DFT results

initially clean Si(100)-p(2×2) (asymmetric dimers) with 8.5 F/nm² added, recoil ejection of SiF2 from the surface, T = 0 K, supercell area 1.18 nm², one trajectory following a 5.12 eV outward normal recoil of the whole SiF2 species, with its Si atom 1.49 Å deeper than the topmost atom and 2 Si–Si bonds to the surface / r2SCAN molecular dynamics (remark: may be off, as the trajectory didn't conserve energy well) / greatest force pulling the SiF2 back 3.36 eV/Å / rise of the SiF2 at the greatest force 1.16 Å / angle of its flight from the normal (as the SiF2 comes clear) 12 degrees / kinetic energy of its lateral motion (as the SiF2 comes clear) 0.01 eV / kinetic energy of its rotation and vibration (as the SiF2 comes clear) 0.05 eV / kinetic energy of the slab (as the SiF2 comes clear) 1.30 eV